Computed values

When Mg substituting for Si at the (110) twin boundary in MnP-type NiSi (substituting for Si 3.3 Å from the boundary plane, one solute atom per 0.68 nm²) is calculated with r²SCAN (remark: not checked against measurements), the segregation energy E_seg (zero: solute substituting in bulk NiSi, negative: bound) is 0.01 eV. We ran RPBE+D4 on S substituting for Si at the coincidence interface of Pnma NiSi(010) with two sheets of graphene (one solute atom per 1.13 nm², matched at 4:21 surface cells, rotated by 12.6°, graphene strained by 2.4% and 1%) (remark: not checked against measurements; an idealized interface, with no sites tried inside the graphene) and found that its segregation energy at the most stable site, relative to a substitutional site in bulk NiSi (negative = favorable segregation) is -1.96 eV. We ran GGA-PBEsol on Cl substituting for Ni at the coincidence interface of Pnma NiSi(010) with Ta-terminated WC-type TaN(0001) (solute coverage 1 atom per 1.42 nm², 5:19 coincidence cell, 7.4° rotation, TaN strained 3.5% and -3%) (remark: not checked against measurements; an idealized interface, with no sites tried inside the TaN) and found that its segregation energy at the most stable site, relative to a substitutional site in bulk NiSi (negative = favorable segregation) is -3.16 eV.